Computed values

formula; system; functional; remark; areal density of N-N bonds [per nm²]; shortest length of N-N bonds [Å]; mean length of N-N bonds [Å]
a shorted capacitor of wurtzite AlN (0001) between O-ended RuO2(100) electrodes; 8 cation planes thick, rutile RuO2 strained to fit the film, single domain, at the interface that the polarization points away from; r2SCAN+rVV10; "not checked against measurements; an electrode reconstructed; an interface reacted"; 1.2; 1.39; 1.39